According to r²SCAN, WFe22B6 (space group F-43m) has a ratio of the second-greatest to the greatest of the three principal plasma energies of 1, a share of sunlight that a flat surface absorbs of 39 %, a transmittance of daylight through a film 10 nm thick of 19 %, a plasmonic quality −ε1/ε2 at 633 nm of 0.12, a reflectance at 633 nm of 60 % and a contrast of the reflectance between polarisations at 633 nm of 0 points.
According to r²SCAN, Sr3Pd2Au3 (space group Cmcm) has a ratio of the second-greatest to the greatest of the three principal plasma energies of 0.81, a share of sunlight that a flat surface absorbs of 49 %, a transmittance of daylight through a film 10 nm thick of 42 %, a plasmonic quality −ε1/ε2 at 633 nm of 0.21, a reflectance at 633 nm of 48 % and a contrast of the reflectance between polarisations at 633 nm of 13 points.
According to r²SCAN, Sr3Pt2Sn2 (space group Pbcm, No. 57) has a ratio of the second-greatest to the greatest of the three principal plasma energies of 0.60, a share of sunlight that a flat surface absorbs of 50 %, a transmittance of daylight through a film 10 nm thick of 34 %, a plasmonic quality −ε1/ε2 at 633 nm of 0.00, a reflectance at 633 nm of 50 % and a contrast of the reflectance between polarisations at 633 nm of 18 points.
According to r²SCAN, Pt5B2 (space group C2/c, No. 15) has a ratio of the second-greatest to the greatest of the three principal plasma energies of 0.94, a share of sunlight that a flat surface absorbs of 41 %, a transmittance of daylight through a film 10 nm thick of 30 %, a plasmonic quality −ε1/ε2 at 633 nm of 0.14, a reflectance at 633 nm of 54 % and a contrast of the reflectance between polarisations at 633 nm of 9 points.
According to r²SCAN, LaCoSiN (space group P4/nmm) has a ratio of the second-greatest to the greatest of the three principal plasma energies of 0.93, a share of sunlight that a flat surface absorbs of 63 %, a transmittance of daylight through a film 10 nm thick of 44 %, a plasmonic quality −ε1/ε2 at 633 nm of 0.00, a reflectance at 633 nm of 34 % and a contrast of the reflectance between polarisations at 633 nm of 1 points.
At the r²SCAN level, Fe7Ni5 (space group P4/mmm) shows a ratio of the second-greatest to the greatest of the three principal plasma energies of 1, a share of sunlight that a flat surface absorbs of 35 %, a transmittance of daylight through a film 10 nm thick of 18 %, a plasmonic quality −ε1/ε2 at 633 nm of 0.13, a reflectance at 633 nm of 61 % and a contrast of the reflectance between polarisations at 633 nm of 7 points.
At the r²SCAN level, HfTa3C4 (space group Pm-3m, No. 221) shows a ratio of the second-greatest to the greatest of the three principal plasma energies of 1, a share of sunlight that a flat surface absorbs of 36 %, a transmittance of daylight through a film 10 nm thick of 55 %, a plasmonic quality −ε1/ε2 at 633 nm of 0.91, a reflectance at 633 nm of 61 % and a contrast of the reflectance between polarisations at 633 nm of 0 points.
At the r²SCAN level, Fe6CoAl (space group P4/mmm, No. 123) shows a ratio of the second-greatest to the greatest of the three principal plasma energies of 0.93, a share of sunlight that a flat surface absorbs of 37 %, a transmittance of daylight through a film 200 nm thick of 0.00 %, a plasmonic quality −ε1/ε2 at 555 nm of 0.08, a reflectance at 555 nm of 54 % and a contrast of the reflectance between polarisations at 555 nm of 2 points.
According to r²SCAN, La2Ni2In (space group P4/mbm) has a ratio of the second-greatest to the greatest of the three principal plasma energies of 0.82, a share of sunlight that a flat surface absorbs of 39 %, a transmittance of daylight through a film 10 nm thick of 23.5 %, a plasmonic quality −ε1/ε2 at 555 nm of 0.24, a reflectance at 555 nm of 57 % and a contrast of the reflectance between polarisations at 555 nm of 7 points.
According to r²SCAN, Ta3SiN (space group Cmcm) has a ratio of the second-greatest to the greatest of the three principal plasma energies of 0.63, a share of sunlight that a flat surface absorbs of 39 %, a transmittance of daylight through a film 10 nm thick of 22 %, a plasmonic quality −ε1/ε2 at 532 nm of 0.00, a reflectance at 532 nm of 51 % and a contrast of the reflectance between polarisations at 532 nm of 11 points.
At the r²SCAN level, AuZn2 (space group I4/mmm, No. 139) shows a ratio of the second-greatest to the greatest of the three principal plasma energies of 1, a share of sunlight that a flat surface absorbs of 21 %, a transmittance of daylight through a film 10 nm thick of 34 %, a plasmonic quality −ε1/ε2 at 633 nm of 2.10, a reflectance at 633 nm of 83 % and a contrast of the reflectance between polarisations at 633 nm of 9 points.
At the r²SCAN level, La2Ni3ZnSi4 (space group P-4m2) shows a ratio of the second-greatest to the greatest of the three principal plasma energies of 1, a share of sunlight that a flat surface absorbs of 46 %, a transmittance of daylight through a film 10 nm thick of 32 %, a plasmonic quality −ε1/ε2 at 633 nm of 0.00, a reflectance at 633 nm of 46 % and a contrast of the reflectance between polarisations at 633 nm of 7 points.